HSEsol run on hexagonal ordered Ba₀.₅Sr₀.₅ [P6₃/mmc], La-on-Ba substitution, 1 of 18 replaced finished: density of states within about 0.4 eV of the Fermi level = 1.229 states/eV per atom
optB88-vdW run on Fe2CoNi5 [Cmmm] finished: density of states within about 0.4 eV of the Fermi level = 0.864 states/eV per atom, spin polarisation near the Fermi level = -53.94 %, largest spin moment on one atom = 2.751 μB